Calculated properties

| Formula | Space group | System | Method | Remark | Result |
|---|---|---|---|---|---|
| O₂* → 2 O* on C₂H₅-precovered Ru(0001) (5.9 C₂H₅/nm²) | - | surface cell area 1.02 nm² | RPBE//rev-vdW-DF2 | an adsorbed state may be short-lived; no saddle was found on the path | barrier along the proposed path, relative to the adsorbed reactant 0.11 eV |
| an extra Zn atom in porous organosilicate glass (SiCOH) with two methyl groups to three Si | - | charge 0, mean over cells' lowest sites | r2SCAN+rVV10 on r2SCAN geometries | not checked against measurements; the glass is a bond-switching model | E_sol (ref. bulk Zn) 1.45 eV; solution energy (atomic Zn reference) -0.24 eV |
| the reaction SiI2CH3* → CH3* + SiI2* on Si-terminated Mo3Si(110) | - | - | harmonic transition-state theory on RPBE//rev-vdW-DF2 | - | base-10 logarithm of the forward reaction rate constant in s⁻¹ at 200 °C -1.8; base-10 logarithm of the forward reaction rate constant in s⁻¹ at 300 °C 0.8; base-10 logarithm of the forward reaction rate constant in s⁻¹ at 400 °C 2.5; log10 of the reverse rate coefficient in s⁻¹ per surface site at 300 °C, for unit coverages of the reacting species 3.5 |
| boron-doped diamond (Fd-3m, 1.56% of C sites substituted, 2.8×10²¹ cm⁻³) | - | periodic dopants in charge state q = 0, undoped lattice parameters from r2SCAN, w/o SOC | HSE06 on r2SCAN geometries | not checked against measurements | host-core-aligned shift of the valence band maximum (VBM) with doping 0.340 eV; unfolded weight at the valence band edge Ev 95 %; percentage contribution of boron to the valence band maximum (VBM) 4.1 %; EC(doped) − EC(undoped) with the host cores aligned 0.130 eV; spectral weight retained by the conduction band edge 98 %; fraction of the conduction band edge state on boron 0.9 % |
| a-SiN:H ([H] = 20 at.%, cell composition Si₄₄N₆₂H₂₆) | - | one Xe atom | r2SCAN+rVV10 | not checked against measurements; the glass is a bond-switching model; in some cells counted from a lower form of the glass | overall diffusion barrier along the optimal minimum-energy path (MEP) through the glass, referenced to the lowest-energy site (5-cell median) 4.58 eV; median ZPE-corrected diffusion barrier over 5 cells, from the most stable site to the highest point of the easiest path through the amorphous network 4.59 eV |
| F⁻-induced cleavage of the Ge–O bond in a Ge(OH)₃-OSiH₃ cluster representing the oxide of SiGe in water | - | plus 3 explicit H2O, etchant conc. 1 M, proceeding associatively | LC-ωPBE-D3(BJ)/SMD//B3LYP-D4 | this method missed its lab check | free energy of the pre-reaction complex with respect to the isolated reactants at 25 °C 16.9 kJ/mol; ΔG_TS1 relative to the sum of the isolated reactants (Ge–F bond making, T = 25 °C) 27.9 kJ/mol; Gibbs free energy change for forming the intermediate adduct from the separated reactants at 25 °C 15.3 kJ/mol; free energy of the second transition state (Ge–O bond breaking) relative to the isolated reactants at 25 °C 63.3 kJ/mol; G_rel of the product complex (25 °C, reference: infinitely separated reactants) 27.4 kJ/mol |
| monoclinic hafnium oxide | - | C_{O}–Hᵢ center, charge 0, spin 1/2, on the O site with 3 Hf at a mean 2.08 Å, about C1 symmetry, nucleus: Hf with 6 O at 2.03 to 2.27 Å and 1 C at 2.30 Å, 2.3 Å from the atom with the most spin | DD-PBE0 on HSE06 geometries | this charge is never the stable one; the isotropic part lacks core polarization | isotropic hyperfine coupling constant of ¹⁷⁷Hf 58.0 MHz; ¹⁷⁷Hf anisotropic hyperfine parameter b (A∥ = a + 2b) 5.86 MHz |
| gaseous NbO | - | name: niobium monoxide | ωB97M-V//ωB97X-D3(BJ) | - | Nb 5s weight in the excess-electron MO of the relaxed anion 85 %; share of the attached electron's orbital in the relaxed anion not accounted for by the isolated atoms' occupied shells 11 %; root-mean-square radius of the excess electron's orbital at the optimized anion geometry 2.5 Å |
| Be on Ta's site in amorphous TaN | - | mean over sites | r²SCAN | not checked against measurements; a learned potential made the glass | formation energy of the substitutional atom, bulk Be and Ta references 0.69 eV |
| Si(100)-(2×1), with one NH2 and one H on each dimer, and every NH2 on the same side of the row | - | reaction aniline → NHPh* + H* (by N-H scission, opening one of the surface's Si-Si bonds), 1.18 nm² cell | r2SCAN+rVV10 | not checked against measurements | final-state energy with products adsorbed, relative to reactants at infinite separation -0.68 eV |
| β-Si₃N₄ (0001) surface without adsorbates | - | N atom (bonded to 2 C, and to Si of the surface) of intact adsorbed pyridine, at a coverage of 0.67/nm² | HSE06 ΔSCF on r2SCAN+rVV10 geometries | not checked against measurements; the surface is metastable, as it has a lower form | core-level N 1s binding-energy shift (relative to N bonded to 2 C in gaseous pyridine) -0.91 eV |
| 2H-WS₂ (space group P63/mmc) with Br replacing 1.56% of the S atoms (5.7×10²⁰ cm⁻³) | - | periodically doped bulk layered solid, neutral dopants, cell held at the pristine r2SCAN+rVV10 size and shape, no spin-orbit interaction | r2SCAN on r2SCAN+rVV10 geometries | the same calculation in HSE06 missed its lab check | m*e,opt of the undoped host in the RBA at matched carrier density 0.603 mₑ; ħω_p (unscreened, undoped host in the RBA, equal electron density) 1.15 eV |
| Ca2Pd2Ag | Immm | r2SCAN structure, axes a < b < c | HSE06 + Boltzmann transport with a constant mean free path | the same calculation in r2SCAN missed its lab check | apparent charge-carrier density from the modulus of the mean Hall constant at 295 K 2.05 ×10²² cm⁻³; 295 K Hall mobility per nm of MFP 1.82 cm²/Vs |
| an isolated pair of neutral Sc and Tc atoms | - | lowest electronic state found, relative to the separate atoms | scalar-relativistic MP2 | not checked against measurements; far from CCSD(T), as second order isn't enough | V(r = 1.3 Å) 17.72 eV; V(r = 1.4 Å) 7.561 eV; V(r = 1.5 Å) 1.485 eV; V(r = 1.6 Å) -1.836 eV |
| unsupported 8-cation-layer Hf₀.₅Zr₀.₅O₂ (001) slab cleaved from the antipolar Pbca phase | - | orientation given in the axes of a 10.0 × 5.2 × 5.1 Å cell, Hf planes alternating with Zr planes, both faces clean | r2SCAN+rVV10 | not checked against measurements; the k-mesh can miss a band edge | VBM depth below the mean vacuum level of the two faces 7.08 eV; depth of the conduction band minimum below the vacuum level, averaged over both faces 3.09 eV; calculated VBM–CBM gap (counting any surface states) 3.98 eV |
| SrTiO₃ (perovskite, 4 f.u.) with 1 Bi-for-Sr and 1 Li-for-Sr substitutions | - | lowest-energy configuration found, zero stress, space group Pm | r2SCAN+rVV10 | not checked against measurements | average distance from Ti to its bonded neighbors 1.925 Å; minimum bond length around Ti 1.800 Å; effective co-ordination number of titanium 5.2; largest Ti displacement magnitude u_max from ideal positions 0.26 Å; largest O displacement magnitude u_max from ideal positions 0.38 Å |